Calculated properties

According to r²SCAN+rVV10, the reaction Ta-N + CH3OH → Ta-OCH3 + H-N of one molecule with one Ta-N bond in non-crystalline Ta3N5 (at one 1.91 Å bond picked for a low product, with the attacked Ta bonded to 6 N, and the leaving N to 3 Ta at angles of 95° and 112° to the bond, before the molecule comes) (remark: a learned potential made the glass) has an attacked-Ta Bader charge of 2.51 e and a Bader charge on the leaving N atom of -1.52 e.